Computed values

PBE run on Zr₂As₃Se [P4mm, no. 99] finished: density of states within about 0.2 eV of the Fermi level = 0.214 states/eV per atom
PBEsol run on Au₃Ca [I4/mmm, no. 139] finished: density of states within about 0.2 eV of the Fermi level = 0.359 states/eV per atom, mean Fermi velocity = 8.637 10⁵ m/s
LDA run on CuAl₂ [P3̄m1, no. 164], +1.2% (0001) biaxial strain finished: density of states within about 0.2 eV of the Fermi level = 0.240 states/eV per atom, mean Fermi velocity = 10.25 10⁵ m/s
LDA run on CoNi3Si4 [R3], -2% biaxial strain in the (0001) plane finished: density of states within about 0.2 eV of the Fermi level = 0.311 states/eV per atom
r2SCAN run on Al₂AuInP₄ [Pmm2, no. 25] finished: density of states within about 0.2 eV of the Fermi level = 0.326 states/eV per atom
PBEsol+D3(BJ) run on InAu [P4/mmm, no. 123] finished: density of states within about 0.2 eV of the Fermi level = 0.276 states/eV per atom, mean Fermi velocity = 13.03 10⁵ m/s
r2SCAN run on AlMoN2 [P-3m1] finished: density of states within about 0.2 eV of the Fermi level = 0.274 states/eV per atom, mean Fermi velocity = 6.598 10⁵ m/s
PBEsol run on Ni5AuSn2 [Amm2] finished: density of states within about 0.2 eV of the Fermi level = 0.601 states/eV per atom
LDA run on NiSiC [F4̄3m, no. 216] finished: density of states within about 0.2 eV of the Fermi level = 0.271 states/eV per atom, mean Fermi velocity = 4.720 10⁵ m/s
PBEsol run on cesium trichlorochromate(II) [P6₃/mmc, no. 194], lattice fixed to that of CsCuCl₃ finished: density of states within about 0.2 eV of the Fermi level = 0.504 states/eV per atom, spin polarisation near the Fermi level = 94.91 %, largest spin moment on one atom = 3.372 μB; vs experiment: unstrained CsCrCl3 (phase not stated): ordered moment = 3.2 μB (for Cr, neutron diffraction)
PBE run on AlCu [P-6m2], on the lattice of TiCu finished: density of states within about 0.2 eV of the Fermi level = 0.259 states/eV per atom, mean Fermi velocity = 9.684 10⁵ m/s
PBEsol run on Ti₃TaSi₃Ge [Pmm2, no. 25] finished: density of states within about 0.2 eV of the Fermi level = 0.603 states/eV per atom
MS2 run on NbZrO₄ [P4̄m2, no. 115] finished: density of states within about 0.2 eV of the Fermi level = 0.655 states/eV per atom
revTPSS run on CdAg₃ [P6₃/mmc, no. 194], under uniaxial strain of +1.5% in the [0001] direction finished: density of states within about 0.2 eV of the Fermi level = 0.230 states/eV per atom
PBE run on Pb₅C₃Ge₂ [P3m1, no. 156] finished: density of states within about 0.2 eV of the Fermi level = 0.250 states/eV per atom
MS2 run on Ti₂PBr [P6̄m2, no. 187], -1% (0001) biaxial strain finished: density of states within about 0.2 eV of the Fermi level = 0.496 states/eV per atom, mean Fermi velocity = 2.632 10⁵ m/s